Simulation summary

Formula & Symmetry & System & Functional & Remark & Result \\
\hline
β-Si3N4 & P63/m & interstitial Ir, charge +1, spin 1, about S6 symmetry, nucleus: N with 3 Si at 1.76 Å and 1 Ir at 2.46 Å, 2.46 Å from the atom with the most spin, mean of 6 alike & hybrid DFT (HSE06) & - & ¹⁴N isotropic hyperfine coupling constant 9.28 MHz; nitrogen-14 anisotropic hyperfine parameter (A∥ − a)/2 1.99 MHz; ¹⁴N NQCC -1.14 MHz; EFG asymmetry parameter η 0.21; atomic spin population (Voronoi partitioning) 0.070 electrons; s-orbital spin population in the atom's PAW sphere 0.007 electrons \\
freestanding ZrO2 membrane with (100) faces and 4 cation layers, derived from the polar oIII polymorph (Pca2_1) & - & polar axis c, with 2 H2O taken up on each face per 26 Å² cell & HSE06 on r2SCAN+rVV10 geometries & not checked against measurements; the bare film is only metastable; sensitive to the arrangement of H & ionisation energy change ΔIE from the bare film (bulk band-edge reference, two-face average) -1.63 eV \\